Simulation summary

At the r2SCAN+rVV10 level, the (101) Sn7InMoMg7Sb16 surface (space group P1) shows a surface energy per unit area of 0.55 J/m².
According to r²SCAN, BiPb2TlLi8O12 (space group C2) has a density ρ of 6.85 g/cm³, an energy relative to the most stable decomposition products of 14 meV/atom and a cohesive energy of 3.91 eV/atom.
According to r²SCAN, CsSc3Os2Sn (space group I4/mmm) has a cell volume per atom of 25.2 Å³/atom.
At the r²SCAN level, Zr2NbC3 (space group Fddd) shows a cell volume per atom of 12.4 Å³/atom.